Computed values

formula, symmetry, functional, result
CaAgScSe3, P21/m, r²SCAN, EFG tensor eigenvalue V_zz for Sc 0.81 ×10²¹ V/m²; EFG asymmetry parameter η at the Sc site 0.56; magnitude of e²qQ/h at the Sc site 4.31 MHz; Sc NQR frequency ν_NQR (highest line) 0.894 MHz
tetragonal Sr2Ni4Ga3Sn, #115, r²SCAN, EFG tensor eigenvalue V_zz for Sr 1.17 ×10²¹ V/m²; EFG asymmetry parameter η at the Sr site 0.25; magnitude of e²qQ/h at the Sr site 8.59 MHz; Sr NQR frequency ν_NQR (highest line) 1.43 MHz; EFG tensor eigenvalue V_zz for Sn -10.4 ×10²¹ V/m²; EFG asymmetry parameter η at the Sn site 0.00
SrCuF6, R-3m, r²SCAN, EFG tensor eigenvalue V_zz for Sr -2.07 ×10²¹ V/m²; EFG asymmetry parameter η at the Sr site 0.10; magnitude of e²qQ/h at the Sr site 15.2 MHz; Sr NQR frequency ν_NQR (highest line) 2.54 MHz; EFG tensor eigenvalue V_zz for Cu 0.33 ×10²¹ V/m²; EFG asymmetry parameter η at the Cu site 0.95
orthorhombic DyCoSi2, #63, r²SCAN, EFG tensor eigenvalue V_zz for Co -0.64 ×10²¹ V/m²; EFG asymmetry parameter η at the Co site 0.32; magnitude of e²qQ/h at the Co site 6.50 MHz; Co NQR frequency ν_NQR (highest line) 1.38 MHz
rhombohedral Ba2Pd6SiSb, #166, r²SCAN, EFG tensor eigenvalue V_zz for Ba -4.87 ×10²¹ V/m²; EFG asymmetry parameter η at the Ba site 0.00; magnitude of e²qQ/h at the Ba site 27.8 MHz; Ba NQR frequency ν_NQR (highest line) 13.9 MHz; EFG tensor eigenvalue V_zz for Pd -10.1 ×10²¹ V/m²; EFG asymmetry parameter η at the Pd site 0.81
Sc6Rh5Zn, Immm, r²SCAN, EFG tensor eigenvalue V_zz for Zn -0.76 ×10²¹ V/m²; EFG asymmetry parameter η at the Zn site 0.36; magnitude of e²qQ/h at the Zn site 2.24 MHz; Zn NQR frequency ν_NQR (highest line) 0.655 MHz
tetragonal Ca2YAg3, #123, r²SCAN, EFG tensor eigenvalue V_zz for Ca -0.55 ×10²¹ V/m²; EFG asymmetry parameter η at the Ca site 0.00; magnitude of e²qQ/h at the Ca site 0.542 MHz; Ca NQR frequency ν_NQR (highest line) 0.116 MHz; EFG tensor eigenvalue V_zz for Y 1.61 ×10²¹ V/m²; EFG asymmetry parameter η at the Y site 0.00
rhombohedral CeZrV2O6, #146, r²SCAN+U, EFG tensor eigenvalue V_zz for Zr 8.46 ×10²¹ V/m²; EFG asymmetry parameter η at the Zr site 0.00; magnitude of e²qQ/h at the Zr site 36.0 MHz; Zr NQR frequency ν_NQR (highest line) 10.8 MHz
trigonal divanadium carbide (V2C), #164, r²SCAN, EFG tensor eigenvalue V_zz for V -1.46 ×10²¹ V/m²; EFG asymmetry parameter η at the V site 0.00; magnitude of e²qQ/h at the V site 1.84 MHz; V NQR frequency ν_NQR (highest line) 0.395 MHz; EFG tensor eigenvalue V_zz for C 0.02 ×10²¹ V/m²
monoclinic BaCuInF7, #15, r²SCAN+U, EFG tensor eigenvalue V_zz for Ba 2.86 ×10²¹ V/m²; EFG asymmetry parameter η at the Ba site 0.60; magnitude of e²qQ/h at the Ba site 16.3 MHz; Ba NQR frequency ν_NQR (highest line) 8.64 MHz; EFG tensor eigenvalue V_zz for Cu -17.7 ×10²¹ V/m²; EFG asymmetry parameter η at the Cu site 0.32
rhombohedral KAc2US6, #146, r²SCAN+rVV10, EFG tensor eigenvalue V_zz for K 1.28 ×10²¹ V/m²; EFG asymmetry parameter η at the K site 0.00; magnitude of e²qQ/h at the K site 1.87 MHz; K NQR frequency ν_NQR (highest line) 0.933 MHz
tetragonal Rb2YbMgSb2, #115, r²SCAN+rVV10, EFG tensor eigenvalue V_zz for Rb -0.89 ×10²¹ V/m²; EFG asymmetry parameter η at the Rb site 0.13; magnitude of e²qQ/h at the Rb site 2.88 MHz; Rb NQR frequency ν_NQR (highest line) 1.45 MHz; EFG tensor eigenvalue V_zz for Mg 0.77 ×10²¹ V/m²; EFG asymmetry parameter η at the Mg site 0.00
Ba12PtAg6, R-3, r²SCAN, EFG tensor eigenvalue V_zz for Ag -5.04 ×10²¹ V/m²; EFG asymmetry parameter η at the Ag site 0.88
monoclinic BaCaFe4O7, #9, r²SCAN+U, EFG tensor eigenvalue V_zz for Ba -11.1 ×10²¹ V/m²; EFG asymmetry parameter η at the Ba site 0.89; magnitude of e²qQ/h at the Ba site 63.6 MHz; Ba NQR frequency ν_NQR (highest line) 35.8 MHz; EFG tensor eigenvalue V_zz for Ca 1.63 ×10²¹ V/m²; EFG asymmetry parameter η at the Ca site 0.49
monoclinic RbCoC4O4, #15, r²SCAN, EFG tensor eigenvalue V_zz for Rb 3.50 ×10²¹ V/m²; EFG asymmetry parameter η at the Rb site 0.63; magnitude of e²qQ/h at the Rb site 11.3 MHz; Rb NQR frequency ν_NQR (highest line) 6.01 MHz; EFG tensor eigenvalue V_zz for Co 0.84 ×10²¹ V/m²; EFG asymmetry parameter η at the Co site 0.56
orthorhombic EuHo2S4, #62, r²SCAN, EFG tensor eigenvalue V_zz for Eu -1.85 ×10²¹ V/m²; EFG asymmetry parameter η at the Eu site 0.33; magnitude of e²qQ/h at the Eu site 40.5 MHz; Eu NQR frequency ν_NQR (highest line) 11.9 MHz
monoclinic Ag2In2Se3S, #5, r²SCAN+rVV10, EFG tensor eigenvalue V_zz for Ag 6.98 ×10²¹ V/m²; EFG asymmetry parameter η at the Ag site 0.80; EFG tensor eigenvalue V_zz for In 1.76 ×10²¹ V/m²; EFG asymmetry parameter η at the In site 0.16; magnitude of e²qQ/h at the In site 32.9 MHz; In NQR frequency ν_NQR (highest line) 5.47 MHz
orthorhombic La2Rh4IrB4, #69, r²SCAN, EFG tensor eigenvalue V_zz for La 20.1 ×10²¹ V/m²; EFG asymmetry parameter η at the La site 0.99; magnitude of e²qQ/h at the La site 100 MHz; La NQR frequency ν_NQR (highest line) 19.2 MHz; EFG tensor eigenvalue V_zz for B 0.65 ×10²¹ V/m²; EFG asymmetry parameter η at the B site 0.92
tetragonal Nb4GaSi, #124, r²SCAN, EFG tensor eigenvalue V_zz for Nb -3.32 ×10²¹ V/m²; EFG asymmetry parameter η at the Nb site 0.24; magnitude of e²qQ/h at the Nb site 25.7 MHz; Nb NQR frequency ν_NQR (highest line) 4.26 MHz; EFG tensor eigenvalue V_zz for Ga 6.51 ×10²¹ V/m²; EFG asymmetry parameter η at the Ga site 0.00
tetragonal Rb3CuF7, #127, r²SCAN, EFG tensor eigenvalue V_zz for Cu 11.2 ×10²¹ V/m²; EFG asymmetry parameter η at the Cu site 0.04; magnitude of e²qQ/h at the Cu site 59.6 MHz; Cu NQR frequency ν_NQR (highest line) 29.8 MHz
orthorhombic CsFeScS3, #63, r²SCAN, EFG tensor eigenvalue V_zz for Cs 8.58 ×10²¹ V/m²; EFG asymmetry parameter η at the Cs site 0.71; magnitude of e²qQ/h at the Cs site 0.711 MHz; Cs NQR frequency ν_NQR (highest line) 0.144 MHz; EFG tensor eigenvalue V_zz for Fe 14.4 ×10²¹ V/m²; EFG asymmetry parameter η at the Fe site 0.33
monoclinic TlCu(SO4)(OH), #11, r²SCAN+U+rVV10, EFG tensor eigenvalue V_zz for Tl -15.7 ×10²¹ V/m²; EFG asymmetry parameter η at the Tl site 0.21; EFG tensor eigenvalue V_zz for Cu -16.4 ×10²¹ V/m²; EFG asymmetry parameter η at the Cu site 0.68; magnitude of e²qQ/h at the Cu site 87.3 MHz; Cu NQR frequency ν_NQR (highest line) 46.9 MHz
orthorhombic LaCuSn2, #63, r²SCAN, EFG tensor eigenvalue V_zz for La -3.10 ×10²¹ V/m²; EFG asymmetry parameter η at the La site 0.66; magnitude of e²qQ/h at the La site 15.4 MHz; La NQR frequency ν_NQR (highest line) 3.15 MHz; EFG tensor eigenvalue V_zz for Cu -0.57 ×10²¹ V/m²; EFG asymmetry parameter η at the Cu site 0.34
Cs3Sn2I9, P-3m1, r²SCAN+rVV10, EFG tensor eigenvalue V_zz for Sn -1.92 ×10²¹ V/m²; EFG asymmetry parameter η at the Sn site 0.00
orthorhombic TbCoC2, #38, r²SCAN, EFG tensor eigenvalue V_zz for Co 8.69 ×10²¹ V/m²; EFG asymmetry parameter η at the Co site 0.25; magnitude of e²qQ/h at the Co site 88.2 MHz; Co NQR frequency ν_NQR (highest line) 18.8 MHz; EFG tensor eigenvalue V_zz for C -2.80 ×10²¹ V/m²; EFG asymmetry parameter η at the C site 0.94
hexagonal Ti6RuAs2, #189, r²SCAN, EFG tensor eigenvalue V_zz for Ru 13.6 ×10²¹ V/m²; EFG asymmetry parameter η at the Ru site 0.00; magnitude of e²qQ/h at the Ru site 152 MHz; Ru NQR frequency ν_NQR (highest line) 45.5 MHz; EFG tensor eigenvalue V_zz for As 1.39 ×10²¹ V/m²; EFG asymmetry parameter η at the As site 0.00
rhombohedral BaAg2In, #166, r²SCAN, EFG tensor eigenvalue V_zz for Ba -7.17 ×10²¹ V/m²; EFG asymmetry parameter η at the Ba site 0.00; magnitude of e²qQ/h at the Ba site 40.9 MHz; Ba NQR frequency ν_NQR (highest line) 20.5 MHz; EFG tensor eigenvalue V_zz for Ag 12.3 ×10²¹ V/m²; EFG asymmetry parameter η at the Ag site 0.00
monoclinic PdInBi3, #12, r²SCAN+rVV10, EFG tensor eigenvalue V_zz for Pd 0.70 ×10²¹ V/m²; EFG asymmetry parameter η at the Pd site 0.44; magnitude of e²qQ/h at the Pd site 11.1 MHz; Pd NQR frequency ν_NQR (highest line) 3.23 MHz; EFG tensor eigenvalue V_zz for In 15.6 ×10²¹ V/m²; EFG asymmetry parameter η at the In site 0.37
orthorhombic Ba2TiS4, #62, r²SCAN+rVV10, EFG tensor eigenvalue V_zz for Ti -1.72 ×10²¹ V/m²; EFG asymmetry parameter η at the Ti site 0.12; magnitude of e²qQ/h at the Ti site 10.3 MHz; Ti NQR frequency ν_NQR (highest line) 2.20 MHz
orthorhombic ZrAgInSn, #47, r²SCAN, EFG tensor eigenvalue V_zz for In 13.6 ×10²¹ V/m²; EFG asymmetry parameter η at the In site 0.77; magnitude of e²qQ/h at the In site 255 MHz; In NQR frequency ν_NQR (highest line) 40.3 MHz; EFG tensor eigenvalue V_zz for Sn 22.0 ×10²¹ V/m²; EFG asymmetry parameter η at the Sn site 0.28
tetragonal YCoRhSi2, #119, r²SCAN, EFG tensor eigenvalue V_zz for Y -2.70 ×10²¹ V/m²; EFG asymmetry parameter η at the Y site 0.00; EFG tensor eigenvalue V_zz for Co -3.28 ×10²¹ V/m²; EFG asymmetry parameter η at the Co site 0.00; magnitude of e²qQ/h at the Co site 33.3 MHz; Co NQR frequency ν_NQR (highest line) 7.14 MHz
Ti2V3Co, R-3m, r²SCAN, EFG tensor eigenvalue V_zz for Ti -2.91 ×10²¹ V/m²; EFG asymmetry parameter η at the Ti site 0.00; magnitude of e²qQ/h at the Ti site 17.4 MHz; Ti NQR frequency ν_NQR (highest line) 3.72 MHz; EFG tensor eigenvalue V_zz for V -0.92 ×10²¹ V/m²; EFG asymmetry parameter η at the V site 0.47